Calculated properties

crystal & symmetry & theory & remark & result \\
\hline
Co1 La2 S1 & Cmcm & r²SCAN+rVV10 & - & ħω_p 2.72 eV; Fermi-surface rms average of v_F 4.26 ×10⁵ m/s; ρ_0λ product 31.6 ×10⁻¹⁶ Ω m²; lowest plasma frequency ω_p 0.46 eV; maximum plasma frequency 3.45 eV; ρ × λ (best axis) 20.0 ×10⁻¹⁶ Ω m² \\
Co1 La6 Rh1 & R3̄ & r²SCAN & - & electron occupation of the 5d subshell per lanthanum atom 2.1; occupied La 5d band center relative to the Fermi level -1.42 eV; electron occupation of the 4f subshell per lanthanum atom 0.1; occupied La 4f band center relative to the Fermi level -1.52 eV; electron occupation of the 3d subshell per cobalt atom 7.9; occupied Co 3d band center relative to the Fermi level -1.89 eV \\
Ga1 Ge1 Sb1 Se1 & P3m1 & r²SCAN+rVV10 & - & heat of formation -0.3 eV atom⁻¹ \\
Fe1 H6 K2 Na1 & C2/c & r²SCAN shifted to the HSE06 gap & - & photon energy hν at the 10 per micron onset of direct absorption 5.53 eV; direct contribution to the absorption coefficient at 589 nm 0.00 per μm; theoretical maximum power conversion efficiency of a 0.5 μm thick solar cell from direct absorption 1.5 % \\
Na1 Pb1 Pd1 & Fmmm & r²SCAN & - & ħω_p 4.53 eV; Fermi-surface rms average of v_F 6.61 ×10⁵ m/s; ρ_0λ product 17.3 ×10⁻¹⁶ Ω m²; lowest plasma frequency ω_p 3.50 eV; maximum plasma frequency 5.68 eV; ρ × λ (best axis) 12.1 ×10⁻¹⁶ Ω m² \\
C₁₃H₈AgF₃N₄O₃S₂ & P1̄ & r²SCAN+rVV10 & - & nearest-neighbour C–H distance 1.08 Å; nearest-neighbour C–N distance 1.31 Å; nearest-neighbour C–F distance 1.34 Å; smallest carbon–carbon separation d_min 1.38 Å; nearest-neighbour O–S distance 1.45 Å; nearest-neighbour C–S distance 1.72 Å \\
Al1 Ga1 Se2 Te2 Zn1 & C2 & r²SCAN+rVV10 & - & energy separation between the two highest valence bands 0.25 eV \\
La3 Sc1 Te6 Y2 & C2/m & r²SCAN+rVV10 & - & Fermi-level DOS including spin-orbit effects 0.66 per eV per atom \\
Nb1 Pd1 Pt1 & Cmcm & r²SCAN & metallic, and in good metals electrons carry most of the heat & B/G 2.47; longitudinal sound velocity 5.11 km/s; transverse elastic wave velocity v_t 2.62 km/s; average speed of sound 2.94 km/s; Debye temperature 349 K; minimum lattice thermal conductivity κ_min 0.92 W m-1 K-1 \\
Cu1 Nb1 Ni4 & F4̄3m & r²SCAN & - & ħω_p 2.39 eV; Fermi-surface rms average of v_F 2.39 ×10⁵ m/s; ρ_0λ product 22.0 ×10⁻¹⁶ Ω m² \\
Al1 La1 Ni1 Zn2 & Imm2 & r²SCAN & - & 450 nm reflectance 56 %; 550 nm reflectance 53 %; 633 nm reflectance 55 %; 650 nm reflectance 56 % \\
Au1 Rh1 Se4 & C2/m & r²SCAN & - & volume 21 Å³ per atom \\